Computed values

## Si(111), with one H on each top Si atom, etch step (*Si)3Si• + SF4(g) → (*Si)3SiF + SF3(g) (the dangling bond taking F from SF4), 1.15 nm² cell
transition-state theory on RPBE//r2SCAN+rVV10 results
remark: r2SCAN+rVV10 missed its lab check on barriers; semilocal DFT tends to lower or remove radicals' barriers
log10 of the rate of crossing the barrier in s⁻¹ (from the gas at 1 Torr, per free site, 25 °C): -8.5
log10 of the rate of crossing the barrier in s⁻¹ (from the gas at 1 Torr, per free site, 250 °C): -4.1
log10 of the rate of crossing the barrier in s⁻¹ (from the gas at 1 Torr, per free site, 600 °C): -1.5

## α-cristobalite SiO2(101) with 4.9 F per nm², ligand transfer F* + AlCl(CH3)2 → CH3* + AlFCl(CH3), which hands CH3 to a top Si atom (originally bonded to 3 O and 1 F), 1.63 nm² cell
transition-state theory on ωB97M-V//r2SCAN+rVV10 results
remark: r2SCAN+rVV10 missed its lab check on barriers; a higher saddle may lie on the way
log10 of the rate of crossing the barrier in s⁻¹ (from the gas at 1 Torr, per free site, 150 °C): -5.3
log10 of the rate of crossing the barrier in s⁻¹ (from the gas at 1 Torr, per free site, 250 °C): -4.4
log10 of the rate of crossing the barrier in s⁻¹ (from the gas at 1 Torr, per free site, 350 °C): -3.8
log10 of the rate constant of crossing the barrier in s⁻¹ (from the adsorbed state, 150 °C): 0.6
log10 of the rate constant of crossing the barrier in s⁻¹ (from the adsorbed state, 250 °C): 2.6
log10 of the rate constant of crossing the barrier in s⁻¹ (from the adsorbed state, 350 °C): 4.0